First-principles data

Formula  System  Method  Remark  Result
anatase TiO2:Be,H (1 Be replacing Ti, 2 interstitial H, 16-formula-unit cell)  most stable arrangement identified, cell fully relaxed at 0 GPa  r²SCAN+rVV10  this method missed its lab check; the rutile cell is partly reconstructed; the rutile cell can't hold a distortion that may lower it; these methods wrongly put other TiO2 phases below rutile  ΔE_tot w.r.t. the rutile-type phase 28.5 meV per formula unit
a single Mo adatom on two layers of pseudomorphic Pt on Ru(0001)  -  RPBE  not checked against measurements; the adatom is metastable, as it's lower once it enters or rearranges the surface; functionals disagree on its spin; the added element's arrangement is assumed  lowest-barrier direction's hop activation energy 0.135 eV
clean TiN(100) surface  reaction Ru(tmm)(CO)3 → Ru(tmm)(CO)2* + CO* (Ru(tmm)(CO)3 = tricarbonyl(trimethylenemethane)ruthenium) at a full inhibitor layer of butanethiol (bound by BuSH → C4H9S* + ½ H2; 5.6 per nm²), slab cell with a surface area of 1.78 nm²  rev-vdW-DF2//r²SCAN+rVV10  not checked against measurements; from a constrained structure, not a true saddle; its electronic state is in doubt; the inhibitors move aside, over an unknown barrier; the reference layer relaxed to a lower form  activation energy from the adsorbed state 6.01 eV
gas-phase reaction CH3N(CH3)CHO → HN(CH3)2 + CO  -  rev-vdW-DF2//PBE0-D3(BJ)  not checked against measurements  reaction enthalpy at 298 K 105.9 kJ/mol
InGaZnO4 quenched into the amorphous state at 270 K ps⁻¹  Ga atom (bonded to 5 O; to 4 O without the defect; 3.98 Å from the defect) at an O vacancy holding one H (charge -1; as H on metal; the missing O was bonded to 1 In and 3 Zn; nearest metals In at 1.6 Å, In at 1.8 Å, Zn at 2.0 Å, Zn at 3.6 Å and In at 3.9 Å)  r²SCAN  not checked against measurements; a learned potential made the glass; metals trap two of the electrons, and in HSE06 such forms are almost never as stable as charge +1; includes a lasting rearrangement of the glass; without the cell's charged background, about 0.2 eV higher per unit of positive charge; with the core hole its sign may differ  Ga 1s XPS binding energy shift (initial-state approximation) referenced to the mean of all Ga sites in the defect-free film 0.40 eV; initial-state gallium 1s core-electron binding energy minus that of the same atom without the defect -0.28 eV
vacuum-separated Hf0.5Zr0.5O2 (110) slab containing 8 cation planes and constructed from the non-centrosymmetric orthorhombic structure (space group Pca2_1)  polar axis along c, alternating Hf and Zr planes, 1 NH3 adsorbed per 37 Å² surface cell on each side  r²SCAN+rVV10  not checked against measurements  effective CN in cation plane 1, numbered from the surface inward and averaged over both faces 5.9; effective CN in cation plane 2, numbered from the surface inward and averaged over both faces 6.3; effective CN in cation plane 3, numbered from the surface inward and averaged over both faces 6.8; effective CN in cation plane 4, numbered from the surface inward and averaged over both faces 6.8
gas-phase dissociative ionization e⁻ + PhSH → Ph + SH⁺ + 2 e⁻  parent molecule: benzenethiol  B2GP-PLYP-D3(BJ)//ωB97X-D3(BJ)  not checked against measurements  thermochemical threshold at 0 K 13.99 eV
NiAl(110)/SiO2(0001) coincidence interface (α-quartz, O-terminated), Si on Ni site  solute on an Ni site 1.3 Å from the interface, one per 1.74 nm², 15:8 cell match, 30° rotation, SiO2 strain 2.9% and 0.8%  r²SCAN  not checked against measurements; an idealized interface, with no sites tried inside the SiO2; the partner has distorted  segregation energy E_seg (zero: solute substituting in bulk NiAl, negative: bound) -2.83 eV